With transition-state theory on ωB97M-V//r2SCAN+rVV10, we obtain for the reaction N-H* + Hf(NMe2)4 → N-Hf(NMe2)3* + HNMe2 (Hf(NMe2)4 = tetrakis(dimethylamido)hafnium) at a full inhibitor layer of benzotriazole (bound by benzotriazole + NH2* → C6H4N3* + NH3; 3.4 per nm²) on a-Si3N4 surface bearing 4.3 NH2 groups and 4.3 NH groups per nm² (1.16 nm² surface unit cell, gas-phase pressure of 10 Pa) (remark: not checked against measurements; from a constrained structure, not a true saddle; its edge-sharing tetrahedra may be unusually reactive; one patch of a glass that a learned potential made; the slab has a lower form; with estimated vibrations) a base-10 logarithm of the unimolecular rate constant from the adsorbed state in s⁻¹ at 250 °C of -27.5.
Calculations on the reaction 2 MoOF4(g) + 3/4 Si2H6(g) → Mo(s) + MoO2F2(g) + 3/2 SiF4(g) + 9/4 H2(g) with r2SCAN+rVV10//rev-vdW-DF2 (remark: this method missed its lab check, putting depositions too far uphill) yield an electronic energy change of the reaction, ΔE of -6.14 eV, a reaction free energy at 200 °C with each gas at 1 bar of -7.14 eV, a reaction free energy at 300 °C with each gas at 1 bar of -7.33 eV and a reaction free energy at 400 °C with each gas at 1 bar of -7.53 eV.
Calculations on O vacancy near the amorphous SiO2/amorphous InGaZnO4 interface (model 2) (z = 4.4 Å into a-SiO2 (z = 0 at interface 1), bonding neighbors: 2 Si) with TASK (remark: one site in one model; a metastable level in HSE06; the same calculation in HSE06 missed its lab check) yield a trap energy ET − EV for the +1/0 transition, with respect to the a-InGaZnO4 valence band of 1.04 eV.
Calculations on a single gas-phase pair of neutral Ba atoms (lowest-energy electronic state found) with scalar-relativistic r2SCAN yield an E_HOMO at R = 0.8 Å of -4.13 eV, an E_HOMO at R = 0.9 Å of -3.38 eV, an E_HOMO at R = 1 Å of -2.62 eV, an E_HOMO at R = 1.1 Å of -2.48 eV, an E_HOMO at R = 1.2 Å of -1.84 eV and an E_HOMO at R = 1.3 Å of -3.12 eV.